Calculated properties

MACE-MPA-0+D3(BJ) (machine-learned potential) predicts that Be3Cd2Zn2S7 [R3m] has a G_VRH of 29.59 GPa, an aggregate Young's modulus Y (VRH) of 78.85 GPa, an elastic tensor component C11 of 118.4 GPa, an elastic tensor component C12 of 51.60 GPa, an elastic tensor component C13 of 50.49 GPa and an elastic tensor component C33 of 172.5 GPa.
SevenNet-0 (machine-learned potential) predicts that GaAl4BN6 [P3m1] has a formation energy per atom of -1.09 eV atom⁻¹.
LAK gives ordered Hf0.75Zr0.25Se2 [P-4m2] a computed band gap of 0.67 eV.
DFT (PBEsol) predicts that Cd2Zn3S3Te2 [R3m] (-1% biaxial strain in the (11-20) plane) has a strain-induced change in total energy of 1.484 meV/atom and an average of the two in-plane principal stresses (tension taken as positive) of -0.885 GPa.
PET-MAD-S 1.6 (machine-learned potential) gives MoN (molybdenum mononitride) [P63/mmc] (+1.8% shear strain between [1-100] and [0001]) a strain-induced change in total energy of 1.719 meV/atom and a shear stress component of 3.064 GPa.
DFT (r2SCAN) predicts that PtAgCuAl [Pmmm] has a formation energy per atom of -0.37 eV atom⁻¹.
PBE+D3(BJ) gives NbWMo2Se8 [P3m1] an a of 3.311 Å, a lattice constant c of 25.33 Å, a mass density of 7.600 g/cc, an avg. NN distance r_NN of 2.544 Å, a minimum first-shell coordination distance d_min of Se of 2.532 Å and a longest Se bond length in the first coordination shell of 2.572 Å.
PBEsol+D3(BJ) predicts that tetragonal strontium stannate has a formation energy per atom of -2.43 eV atom⁻¹.
PBE+D3(BJ) predicts that NbWS3Se [P3m1] has an average volume per atom of 18.6 Å³/atom.
DFT (PBE) gives GeSiN2O [P21] (-2.4% biaxial strain in the (001) plane) an electron effective mass m* of 0.44 m0.
rSCAN gives WTaC2 [P4/mmm] (on the lattice of NbTaC2) an average DOS within approximately ±0.2 eV of the Fermi level of 0.416 states/eV per atom and an average Fermi velocity of 8.049 10⁵ m/s.
GW (G0W0@PBE) gives Al4SbAs2P [P-42m] a computed minimum direct band gap of 1.164 eV.